DFT results

Within r2SCAN+rVV10, kesterite SnCdAg₂S₄ is found to have a shear modulus of elasticity of 12 GPa and an elastic modulus of 34 GPa.
Ba₃₁Se₃₂ (Amm2) was studied in r2SCAN+rVV10, where its shear modulus of elasticity equals 21 GPa and its elastic modulus equals 53 GPa.
CuKO₂ (Cmcm) was studied in DFT (r2SCAN), where its shear modulus of elasticity equals 19 GPa and its elastic modulus equals 50 GPa.
AlLaSi₂ (P3̄m1) was studied in DFT (r2SCAN), where its shear modulus of elasticity equals 41 GPa and its elastic modulus equals 106 GPa.
Within r2SCAN+rVV10, Tl2HoInS4 (R-3m) is found to have a shear modulus of elasticity of 28 GPa and an elastic modulus of 73 GPa.
In experiments on Ir (Fm-3m), the Young's modulus is 517 GPa. In experiments on Ir (fcc, Fm-3m), the shear modulus is 210 GPa. Within DFT (r2SCAN), Ir (Cm) is found to have a shear modulus of elasticity of 125 GPa and an elastic modulus of 321 GPa.
Within DFT (r2SCAN), SnAu₂BaSe₄ (C222₁) is found to have a shear modulus of elasticity of 12 GPa and an elastic modulus of 31 GPa.
Within DFT (r2SCAN), Mo₄Rb₅AsO₁₆ (P1̄) is found to have a shear modulus of elasticity of 12 GPa and an elastic modulus of 31 GPa.
Within DFT (r2SCAN), Sc₄Si₃ (I4̄3d) is found to have a shear modulus of elasticity of 57 GPa and an elastic modulus of 140 GPa.
K6FeSi8 (P-1) was studied in DFT (r2SCAN), where its shear modulus of elasticity equals 6 GPa and its elastic modulus equals 16 GPa.
Sr2Sc2O5 (Ima2) was studied in DFT (r2SCAN), where its shear modulus of elasticity equals 58 GPa and its elastic modulus equals 150 GPa.
ReTa₂N (R3̄m) was studied in DFT (r2SCAN), where its shear modulus of elasticity equals 117 GPa and its elastic modulus equals 313 GPa.
Within DFT (r2SCAN), Be₄HgTe₅ (I4̄) is found to have a shear modulus of elasticity of 34 GPa and an elastic modulus of 85 GPa.
PdO₂ (C2/m) was studied in DFT (r2SCAN), where its shear modulus of elasticity equals 51 GPa and its elastic modulus equals 128 GPa.
AlTa4Te4 (Pbam) was studied in r2SCAN+rVV10, where its shear modulus of elasticity equals 18 GPa and its elastic modulus equals 45 GPa.
Within DFT (r2SCAN), Co4Ga3Ge (Im-3m) is found to have a shear modulus of elasticity of 85 GPa and an elastic modulus of 221 GPa.
L12 GaPt₃ (Pm3̄m) was studied in DFT (r2SCAN), where its shear modulus of elasticity equals 87 GPa and its elastic modulus equals 234 GPa.
AcKSiO₄ (Pnma) was studied in DFT (r2SCAN), where its shear modulus of elasticity equals 36 GPa and its elastic modulus equals 97 GPa.
Within DFT-PBEsol, Ca2Ir2Sn (C2/c) is found to have a shear modulus of elasticity of 38 GPa and an elastic modulus of 99 GPa.
Mn4GeSi (P4mm) was studied in DFT (r2SCAN), where its shear modulus of elasticity equals 59 GPa and its elastic modulus equals 150 GPa.
Within r2SCAN+rVV10, AlIn₃Sb₂As₂ (C2) is found to have a shear modulus of elasticity of 28 GPa and an elastic modulus of 72 GPa.
Within r2SCAN+U+rVV10, NiSe2O7 (P21) is found to have a shear modulus of elasticity of 26 GPa and an elastic modulus of 64 GPa.
Zr₄CaO₉ (C2/m) was studied in DFT (r2SCAN), where its shear modulus of elasticity equals 58 GPa and its elastic modulus equals 156 GPa.
Within DFT (r2SCAN), Al2TeS4 (I4/m) is found to have a shear modulus of elasticity of 23 GPa and an elastic modulus of 52 GPa.